First-principles data

[r2SCAN+rVV10] amorphous SiO2 with 4.1 OH per nm², band of the Si-O stretch of O bonded to Hf and Si (mixed with the C-C stretch of CH3 bonded to C; the higher in wavenumber of 2 such; 2 modes per cell) at the reacting site after the step O-H* + (O)2Hf(NEtMe)2* → (O)3Hf(NEtMe)* + HNEtMe (earlier: Hf(NEtMe)4 binds at O-H and loses NEtMe as HNEtMe, then the grafted group loses NEtMe as HNEtMe to another O-H), 1.5 nm² cell (remark: one small patch, and a learned potential made the glass; the product may have lower forms): average bond length for the stretching mode = 1.598 Å, Cartesian spring constant between the bonded atoms along the internuclear axis = 29.4 eV/Å², proportion of the band due to the named motion = 33 %